{"compound": "InGaZnO4 in a low-density amorphous state at 5.24 g/cm³", "system": "Zn atom (neighbours O at 1.85, 1.85 and 2.06 Å; nearest metal Zn at 3.15 Å; 3.97 Å from the defect) at interstitial H (charge +1; as a hydroxyl; nearest metals Zn at 2.7 Å, Zn at 2.7 Å, Zn at 2.7 Å, Zn at 3.5 Å and In at 3.8 Å)", "method": "r²SCAN", "remark": "such values missed their lab check; a learned potential made the glass", "quadrupole coupling C_Q of ⁶⁷Zn [MHz]": 48.3, "field-gradient asymmetry η": 0.78}